orthorhombic Ba2ScO3 (No. 71), uniaxially strained by -0.75% along [001]
functional: r2SCAN meta-GGA
longest distance from Ba to its first shell of neighbours: 2.849 Å
mean transverse strain: 0.233 %

monoclinic Ba2V3O9 (No. 4), (001) plane strained biaxially by +0.5%
functional: r2SCAN meta-GGA
longest distance from Ba to its first shell of neighbours: 3.185 Å
strain normal to the (001) plane: -0.248 %

Ba2Y2O5 (C2/m), -1.5% uniaxial strain along [100]
functional: r2SCAN meta-GGA
longest distance from Ba to its first shell of neighbours: 2.958 Å
mean transverse strain: 0.448 %

monoclinic Ba4Y3LuO10 (No. 8), (010) plane strained biaxially by -3%
functional: r2SCAN meta-GGA
longest distance from Ba to its first shell of neighbours: 2.946 Å
strain normal to the (010) plane: 3.042 %

orthorhombic BaZnTe2O7 (No. 40), (001) plane strained biaxially by -1%
functional: HSE06 hybrid DFT
longest distance from Ba to its first shell of neighbours: 3.002 Å
strain normal to the (001) plane: 0.373 %

orthorhombic Ba4SeTe3 (No. 47), under 1.5 GPa
functional: r2SCAN meta-GGA
longest distance from Ba to its first shell of neighbours: 3.521 Å
change in volume: -4.128 %

triclinic BaAl2SiSe6 (No. 1), (010) plane strained biaxially by +2.4%
functional: HSE06 hybrid DFT
longest distance from Ba to its first shell of neighbours: 4.119 Å
strain normal to the (010) plane: -1.219 %

Ba2SnPbO6 (C2/m), +2% uniaxial strain along [100]
functional: HSE06 hybrid DFT
longest distance from Ba to its first shell of neighbours: 3.236 Å
mean transverse strain: -0.498 %

monoclinic BaAg2TiF8 (No. 10), (100) plane strained biaxially by +1.5%
functional: r2SCAN meta-GGA
remark: doubtful: two programs disagree under PBEsol
longest distance from Ba to its first shell of neighbours: 2.776 Å